| compound | symmetry | method | result |
|---|---|---|---|
| Nd2TiO5 | Pnma | r2SCAN | average Bader volume of Nd 16.6 Å3; average Bader volume of Ti 7.8 Å3; average Bader volume of O 15.5 Å3 |
| BaNiPtGe2 | I-4m2 | r2SCAN | CIE L* 71; CIELAB a* (+ red, − green) 9; yellowness (b*) 3; chroma (C*_ab) 9 |
| SrAu4Ga2Sn | R-3m, no. 166 | r2SCAN | absolute value of the nuclear quadrupole coupling constant of gallium 42.6 MHz; highest NQR transition frequency for Ga 21.3 MHz; main component V_zz of the EFG tensor at Sn 0.23 ×10²¹ V/m²; quadrupole asymmetry parameter for tin 0.00 |
| Sr4CaTa3O12 | Im-3m, no. 229 | r2SCAN | calculated energy gap 0.0 eV |
| CsUF6 (cesium hexafluorouranate(V)) | R-3, no. 148 | r2SCAN+U | magnitude of the spin contribution to the uranium magnetic moment in the presence of SOC 0.82 Bohr magnetons; total spin moment (SOC included) 0.94 μB per formula unit |
| Y2Au3Zn4Ga | P-4m2, no. 115 | r2SCAN | average Bader volume of Y 16.3 Å3; average Bader volume of Au 26.1 Å3; average Bader volume of Zn 15.3 Å3; average Bader volume of Ga 17.3 Å3 |
| Ba8SrIn2 | Imm2, no. 44 | r2SCAN | minimum Ba–In interatomic distance 3.63 Å; minimum Ba–Sr interatomic distance 3.89 Å |
| LaMgAgGe2 | I-4m2 | r2SCAN | elastic constant C11 137 GPa; elastic constant C12 38.5 GPa; elastic constant C13 52.8 GPa; elastic constant C33 103 GPa; elastic constant C44 26.0 GPa; elastic constant C66 36.8 GPa |